{"compound": "initially bare Si₀.₅Ge₀.₅(100)-p(2×2) with buckled dimers after adsorption of 9.8 Br per nm²", "system": "1.23 nm^2 surface supercell", "method": "r²SCAN+rVV10", "remark": "a rebuilt layer, which a real surface needn't reach; one random arrangement of the alloy", "mean net atomic charge (Bader) after modification, surface Ge with 1 added Br neighbours [e]": 0.24}